Relaxed structures from a DFT study of O on C's site at the perfect 60° dislocation in C (Fd-3m)

They can include metastable forms and reference structures, such as a clean host or a free molecule. Learned potentials proposed many of the starting structures, and made any amorphous part.

The defect in the dipole's cell (C575O), relaxed in r2SCAN:
576
Lattice="12.0139 -12.4428 -0.6618 14.2418 12.4428 0.4701 0 0 10.0687" pbc="T T T"
C 15.654 -0.219 -0.074
C 17 0.362 -0.085
C 12.983 -10.642 0.026
C 14.509 -10.136 0.044
C 10.175 -2.404 0.028
C 14.484 -2.338 0.012
C 11.55 -1.851 -0.013
C 15.902 -1.78 0.007
C 10.151 -10.101 0.061
C 10.252 -8.561 0.099
C 14.615 -8.585 0.075
C 11.71 -8.05 0.082
C 16.133 -8.091 0.107
C 11.744 -6.507 0.09
C 16.15 -6.506 0.111
C 8.885 -6.012 0.148
C 13.195 -5.985 0.08
C 8.872 -4.51 0.131
C 13.161 -4.431 0.061
C 17.614 -4.359 0.126
C 10.267 -3.951 0.079
C 14.601 -3.899 0.058
C 19.056 -2.157 0.084
C 7.422 -2.124 0.141
C 7.452 -6.494 0.222
C 17.642 -5.977 0.15
C 19.116 -3.785 0.159
C 7.205 -0.685 0.197
C 6.019 -4.048 0.327
C 20.858 -1.659 0.305
C 4.586 -4.475 0.396
C 6.043 -2.592 0.36
C 25.513 -0.26 0.436
C 21.189 -0.123 0.374
C 22.701 0.312 0.44
C 3.335 -1.869 0.524
C 22.934 1.861 0.546
C 3.574 -0.317 0.633
C 0.768 0.254 0.64
C 5.084 0.114 0.696
C 20.217 2.579 0.705
C 20.241 4.035 0.739
C 21.675 4.463 0.671
C 5.44 1.656 0.755
C 18.808 6.482 0.845
C 19.05 0.672 0.855
C 7.201 2.144 0.906
C 18.835 2.111 0.919
C 7.14 3.767 0.886
C 8.646 4.343 0.938
C 17.385 4.5 0.934
C 8.621 5.945 0.922
C 17.374 6.001 0.918
C 10.331 1.778 1.044
C 11.757 2.333 1.045
C 16.072 2.404 1.035
C 11.653 3.891 1.004
C 15.986 3.946 0.985
C 13.093 4.424 1.002
C 13.064 5.977 0.987
C 10.112 6.49 0.958
C 14.516 6.5 0.977
C 14.555 8.042 0.988
C 10.134 8.076 0.963
C 11.658 8.574 0.999
C 16.014 8.552 0.97
C 11.788 10.129 1.04
C 16.119 10.094 1.01
C 9.232 -0.343 1.144
C 10.583 0.221 1.13
C 14.695 1.847 1.072
C 13.302 10.634 1.053
C 13.71 -1.823 1.247
C 13.508 -0.261 1.177
C 17.854 -0.108 1.191
C 14.898 0.287 1.159
C 10.816 -10.628 1.297
C 12.304 -10.116 1.297
C 12.412 -8.569 1.329
C 13.899 -8.058 1.334
C 13.929 -6.501 1.341
C 10.997 -4.455 1.338
C 15.369 -4.407 1.335
C 12.414 -3.919 1.311
C 12.307 -2.363 1.265
C 16.732 -2.279 1.3
C 9.445 -1.922 1.283
C 18.21 -1.66 1.297
C 9.56 -8.037 1.379
C 9.593 -6.517 1.391
C 18.393 -6.504 1.437
C 11.024 -5.994 1.356
C 15.405 -5.981 1.355
C 8.166 -4.054 1.417
C 16.838 -3.852 1.353
C 8.129 -2.587 1.359
C 6.732 -6.007 1.522
C 6.738 -4.532 1.534
C 19.877 -4.313 1.47
C 21.411 -3.821 1.546
C 21.495 -2.249 1.582
C 23.101 -1.773 1.635
C 20.503 0.52 1.587
C 3.894 -3.944 1.692
C 3.963 -2.428 1.741
C 5.366 -2.015 1.703
C 23.335 -0.231 1.687
C 24.852 0.268 1.707
C 22.279 2.41 1.84
C 7.131 -0.626 1.898
C 5.664 -0.5 1.936
C 1.426 -0.275 1.889
C 2.947 0.224 1.913
C 20.85 1.994 1.872
C 22.36 3.93 1.891
C 3.178 1.766 1.963
C 4.772 2.236 2.01
C 4.851 3.812 2.041
C 6.382 4.307 2.11
C 19.525 4.509 2.054
C 19.527 5.987 2.065
C 7.866 6.493 2.146
C 8.036 1.677 2.227
C 18.162 2.489 2.236
C 9.421 3.845 2.223
C 18.11 4.004 2.178
C 10.888 4.4 2.245
C 15.255 4.45 2.243
C 10.855 5.973 2.23
C 15.232 5.987 2.227
C 12.332 6.493 2.244
C 16.664 6.511 2.192
C 16.699 8.026 2.206
C 8.339 0.146 2.302
C 12.533 1.818 2.329
C 16.825 1.902 2.301
C 9.518 2.278 2.261
C 13.937 2.358 2.312
C 13.838 3.913 2.267
C 12.366 8.049 2.255
C 13.855 8.562 2.26
C 13.974 10.11 2.296
C 15.46 10.62 2.295
C 11.343 -0.29 2.421
C 12.73 0.256 2.405
C 17.105 0.356 2.434
C 12.981 -10.641 2.543
C 10.177 -2.407 2.548
C 14.493 -2.336 2.527
C 11.55 -1.853 2.508
C 15.926 -1.781 2.526
C 15.708 -0.225 2.452
C 10.146 -10.103 2.573
C 14.507 -10.134 2.56
C 10.249 -8.561 2.615
C 14.614 -8.583 2.592
C 11.709 -8.051 2.597
C 16.133 -8.087 2.624
C 11.744 -6.507 2.607
C 16.151 -6.503 2.628
C 13.196 -5.985 2.596
C 13.162 -4.43 2.578
C 17.613 -4.357 2.647
C 10.268 -3.954 2.602
C 14.603 -3.897 2.574
C 7.385 -2.046 2.571
C 7.45 -6.501 2.741
C 8.885 -6.018 2.674
C 17.643 -5.971 2.668
C 8.873 -4.519 2.658
C 19.114 -3.776 2.694
C 19.059 -2.148 2.667
C 6.022 -4.029 2.839
C 20.79 -1.667 2.83
C 4.589 -4.466 2.91
C 6.041 -2.554 2.862
C 21.078 -0.127 2.873
C 22.668 0.314 2.941
C 3.343 -1.87 3.047
C 25.509 -0.26 2.951
C 22.923 1.859 3.057
C 3.6 -0.323 3.166
C 5.185 0.116 3.233
C 0.763 0.255 3.156
C 20.218 2.54 3.239
C 21.672 4.453 3.192
C 5.474 1.658 3.277
C 20.238 4.015 3.262
C 7.196 2.139 3.423
C 7.141 3.772 3.404
C 8.642 4.351 3.45
C 17.384 4.508 3.44
C 8.614 5.967 3.433
C 17.374 6.006 3.426
C 18.81 6.488 3.359
C 18.871 2.033 3.527
C 16.071 2.404 3.542
C 11.65 3.889 3.52
C 15.986 3.948 3.494
C 13.092 4.423 3.519
C 13.063 5.977 3.504
C 10.107 6.497 3.474
C 14.516 6.499 3.494
C 14.555 8.042 3.506
C 10.125 8.082 3.482
C 11.648 8.576 3.514
C 16.015 8.552 3.488
C 11.761 10.128 3.548
C 16.123 10.094 3.531
C 10.537 0.219 3.635
C 10.321 1.773 3.558
C 14.694 1.848 3.582
C 11.753 2.329 3.561
C 13.292 10.635 3.564
C 9.143 -0.364 3.653
C 13.509 -0.26 3.682
C 14.896 0.286 3.665
C 10.811 -10.628 3.812
C 12.302 -10.117 3.813
C 12.411 -8.57 3.846
C 12.415 -3.919 3.828
C 12.307 -2.364 3.778
C 16.723 -2.286 3.827
C 9.425 -1.908 3.791
C 13.708 -1.824 3.759
C 17.904 -0.149 3.786
C 13.899 -8.058 3.851
C 9.564 -8.037 3.897
C 9.595 -6.522 3.909
C 13.928 -6.502 3.858
C 11.026 -5.995 3.873
C 15.404 -5.982 3.872
C 10.999 -4.456 3.855
C 15.367 -4.409 3.853
C 8.147 -4.016 3.92
C 16.833 -3.856 3.875
C 8.093 -2.502 3.86
C 18.2 -1.681 3.865
C 18.392 -6.503 3.954
C 6.732 -6.001 4.035
C 6.734 -4.522 4.046
C 19.872 -4.308 4.002
C 21.406 -3.818 4.071
C 21.485 -2.244 4.109
C 23.093 -1.772 4.148
C 3.902 -3.942 4.211
C 5.41 -2.008 4.228
C 23.323 -0.231 4.195
C 24.847 0.269 4.218
C 20.595 0.486 4.17
C 19.122 0.611 4.201
C 3.985 -2.421 4.263
C 1.422 -0.274 4.399
C 2.937 0.224 4.42
C 20.894 2.001 4.4
C 22.299 2.415 4.362
C 22.367 3.932 4.41
C 5.76 -0.534 4.514
C 3.176 1.767 4.473
C 4.773 2.24 4.523
C 4.851 3.814 4.555
C 6.381 4.309 4.625
C 19.521 4.518 4.567
C 19.528 5.993 4.579
C 18.125 2.576 4.737
C 9.418 3.841 4.736
C 18.091 4.042 4.681
C 10.853 5.973 4.745
C 15.234 5.986 4.743
C 7.863 6.496 4.666
C 16.667 6.507 4.71
C 16.703 8.027 4.723
C 8.035 1.655 4.755
C 12.533 1.818 4.843
C 16.799 1.924 4.805
C 9.516 2.27 4.777
C 13.938 2.358 4.827
C 13.839 3.912 4.784
C 10.886 4.399 4.76
C 15.257 4.448 4.759
C 12.331 6.493 4.759
C 12.364 8.049 4.769
C 13.853 8.562 4.774
C 13.97 10.109 4.807
C 15.456 10.62 4.807
C 11.341 -0.291 4.93
C 8.392 0.104 4.89
C 12.731 0.258 4.912
C 16.996 0.361 4.934
C 14.476 -2.338 5.039
C 11.549 -1.851 5.02
C 15.89 -1.782 5.035
C 15.648 -0.219 4.953
C 12.982 -10.642 5.059
C 10.15 -10.102 5.095
C 14.509 -10.136 5.077
C 10.251 -8.561 5.133
C 14.614 -8.585 5.109
C 11.71 -8.051 5.115
C 16.132 -8.09 5.141
C 11.744 -6.507 5.124
C 16.15 -6.506 5.146
C 13.194 -5.986 5.114
C 13.16 -4.432 5.095
C 10.267 -3.952 5.113
C 14.599 -3.899 5.092
C 10.175 -2.405 5.061
C 8.885 -6.012 5.182
C 17.641 -5.977 5.187
C 8.871 -4.511 5.165
C 17.61 -4.36 5.17
C 19.103 -3.778 5.239
C 7.422 -2.124 5.175
C 19.02 -2.145 5.228
C 7.205 -0.685 5.231
C 7.451 -6.495 5.256
C 4.586 -4.475 5.43
C 6.019 -4.048 5.361
C 6.043 -2.592 5.394
C 20.83 -1.657 5.381
C 21.18 -0.124 5.417
C 25.511 -0.26 5.465
C 22.697 0.31 5.475
C 3.335 -1.869 5.557
C 22.932 1.86 5.581
C 3.574 -0.317 5.666
C 5.084 0.114 5.729
C 0.767 0.254 5.671
C 20.216 2.575 5.743
C 21.674 4.462 5.706
C 5.441 1.656 5.789
C 20.24 4.032 5.774
C 19.035 0.668 5.896
C 7.2 2.144 5.938
C 7.139 3.768 5.916
C 8.62 5.948 5.943
C 18.808 6.482 5.879
C 18.833 2.109 5.957
C 11.652 3.891 6.036
C 15.985 3.947 6.017
C 8.645 4.344 5.961
C 13.093 4.424 6.035
C 17.385 4.5 5.968
C 13.063 5.977 6.02
C 17.374 6.001 5.952
C 10.109 6.493 5.99
C 14.516 6.499 6.01
C 14.554 8.042 6.02
C 10.127 8.081 6.002
C 11.652 8.576 6.029
C 16.013 8.552 6.003
C 16.119 10.094 6.042
C 10.331 1.778 6.077
C 14.692 1.85 6.104
C 11.757 2.333 6.078
C 16.069 2.405 6.065
C 11.775 10.129 6.058
C 13.297 10.635 6.076
C 9.231 -0.343 6.178
C 13.503 -0.259 6.208
C 17.799 -0.069 6.204
C 10.583 0.221 6.163
C 14.89 0.292 6.19
C 10.819 -10.626 6.33
C 12.305 -10.116 6.33
C 12.412 -3.919 6.346
C 12.303 -2.363 6.297
C 16.677 -2.267 6.326
C 9.445 -1.922 6.317
C 13.702 -1.822 6.278
C 18.065 -1.59 6.333
C 12.413 -8.569 6.362
C 13.899 -8.059 6.368
C 9.561 -8.037 6.413
C 9.593 -6.517 6.425
C 13.928 -6.502 6.375
C 11.024 -5.994 6.39
C 15.403 -5.985 6.39
C 10.997 -4.455 6.372
C 15.368 -4.409 6.373
C 16.836 -3.855 6.393
C 8.129 -2.587 6.393
C 18.391 -6.52 6.469
C 19.88 -4.354 6.521
C 8.166 -4.054 6.452
C 6.732 -6.007 6.557
C 6.738 -4.532 6.568
C 21.416 -3.825 6.596
C 21.527 -2.246 6.634
C 20.51 0.512 6.635
C 3.894 -3.944 6.726
C 5.366 -2.015 6.737
C 23.132 -1.774 6.659
C 23.349 -0.226 6.718
C 24.858 0.27 6.738
C 3.963 -2.428 6.775
C 7.131 -0.626 6.932
C 1.426 -0.275 6.922
C 2.946 0.223 6.946
C 20.85 1.991 6.911
C 22.281 2.41 6.876
C 22.36 3.93 6.926
C 5.664 -0.5 6.97
C 3.177 1.765 6.996
C 4.771 2.234 7.044
C 4.849 3.807 7.074
C 6.38 4.301 7.142
C 19.525 4.509 7.089
C 19.527 5.987 7.099
C 18.109 4.005 7.213
C 7.877 6.461 7.169
C 16.664 6.511 7.226
C 16.698 8.027 7.239
C 8.34 0.147 7.336
C 8.036 1.677 7.261
C 16.814 1.914 7.336
C 9.518 2.278 7.293
C 13.935 2.36 7.346
C 18.159 2.491 7.271
C 9.421 3.844 7.253
C 13.837 3.913 7.301
C 10.888 4.399 7.277
C 15.254 4.45 7.277
C 10.856 5.971 7.262
C 15.232 5.987 7.261
C 12.333 6.492 7.276
C 12.368 8.049 7.286
C 13.856 8.561 7.291
C 13.973 10.109 7.324
C 15.46 10.62 7.325
C 12.728 0.257 7.439
C 12.532 1.818 7.363
C 11.549 -1.852 7.543
C 11.342 -0.289 7.456
C 15.685 -0.213 7.485
C 17.071 0.387 7.465
C 12.981 -10.642 7.577
C 10.154 -10.095 7.608
C 14.505 -10.137 7.594
C 10.253 -8.558 7.649
C 14.612 -8.587 7.626
C 11.711 -8.049 7.632
C 11.744 -6.506 7.641
C 13.195 -5.985 7.631
C 13.16 -4.431 7.612
C 10.268 -3.954 7.636
C 14.599 -3.897 7.609
C 10.177 -2.406 7.583
C 14.475 -2.333 7.561
C 7.385 -2.045 7.605
C 15.888 -1.773 7.555
O 18.741 -1.829 7.573
C 16.127 -8.097 7.658
C 16.144 -6.52 7.663
C 8.885 -6.017 7.708
C 17.627 -6.005 7.703
C 8.873 -4.519 7.693
C 17.622 -4.395 7.69
C 7.45 -6.501 7.776
C 19.129 -4.075 7.757
C 4.588 -4.466 7.944
C 6.022 -4.028 7.873
C 6.041 -2.554 7.896
C 21.11 -1.602 7.909
C 21.153 -0.112 7.92
C 25.514 -0.26 7.985
C 22.704 0.342 7.98
C 3.342 -1.87 8.081
C 22.939 1.87 8.092
C 3.599 -0.323 8.2
C 0.765 0.254 8.189
C 21.672 4.454 8.226
C 5.184 0.115 8.267
C 5.473 1.657 8.311
C 20.219 2.541 8.273
C 20.238 4.016 8.296
C 7.142 3.767 8.439
C 18.81 6.489 8.394
C 7.196 2.138 8.457
C 15.984 3.95 8.531
C 8.646 4.343 8.484
C 17.383 4.509 8.475
C 8.623 5.946 8.468
C 13.064 5.977 8.538
C 17.374 6.007 8.461
C 10.114 6.489 8.508
C 14.516 6.499 8.528
C 14.555 8.042 8.539
C 10.138 8.073 8.517
C 11.66 8.573 8.547
C 16.015 8.552 8.522
C 10.321 1.774 8.593
C 14.691 1.851 8.619
C 18.872 2.033 8.56
C 11.753 2.329 8.596
C 16.067 2.408 8.582
C 11.651 3.889 8.555
C 13.093 4.423 8.553
C 11.785 10.126 8.582
C 16.122 10.094 8.565
C 13.301 10.634 8.597
C 9.143 -0.364 8.687
C 13.506 -0.258 8.72
C 10.537 0.22 8.669
C 14.891 0.291 8.703
C 10.817 -10.626 8.848
C 12.304 -10.116 8.848
C 12.306 -2.363 8.816
C 16.694 -2.278 8.847
C 9.426 -1.908 8.826
C 13.705 -1.821 8.797
C 18.091 -1.611 8.824
C 17.863 -0.11 8.825
C 12.412 -8.569 8.88
C 13.898 -8.059 8.886
C 9.565 -8.036 8.931
C 9.596 -6.521 8.943
C 13.928 -6.502 8.893
C 11.026 -5.994 8.908
C 15.403 -5.986 8.906
C 10.999 -4.456 8.89
C 15.368 -4.41 8.886
C 12.414 -3.919 8.863
C 16.837 -3.859 8.905
C 8.093 -2.502 8.894
C 18.393 -6.522 8.993
C 19.884 -4.365 9.028
C 8.148 -4.016 8.954
C 6.732 -6 9.07
C 6.734 -4.522 9.08
C 21.429 -3.827 9.097
C 21.577 -2.24 9.148
C 3.902 -3.941 9.245
C 23.143 -1.777 9.201
C 23.345 -0.226 9.235
C 20.609 0.486 9.201
C 19.125 0.609 9.221
C 3.984 -2.421 9.297
C 5.41 -2.008 9.263
C 24.856 0.271 9.255
C 1.422 -0.275 9.434
C 20.896 2.003 9.433
C 22.303 2.418 9.397
C 22.369 3.934 9.444
C 5.76 -0.534 9.549
C 2.936 0.223 9.456
C 3.175 1.766 9.508
C 4.772 2.237 9.558
C 4.849 3.809 9.591
C 19.521 4.519 9.6
C 19.528 5.994 9.613
C 18.091 4.043 9.715
C 6.381 4.302 9.662
C 7.881 6.458 9.716
C 16.667 6.507 9.744
C 8.036 1.655 9.79
C 16.799 1.926 9.85
C 9.517 2.27 9.813
C 18.125 2.576 9.772
C 9.42 3.84 9.774
C 13.839 3.913 9.82
C 10.888 4.397 9.796
C 15.257 4.449 9.795
C 10.857 5.969 9.781
C 15.234 5.987 9.779
C 12.333 6.492 9.795
C 12.369 8.048 9.805
C 16.702 8.027 9.758
C 13.856 8.561 9.81
C 13.973 10.109 9.845
C 15.456 10.62 9.843
C 8.392 0.104 9.925
C 12.732 0.258 9.949
C 12.533 1.818 9.879
C 13.938 2.359 9.864
C 11.342 -0.29 9.966
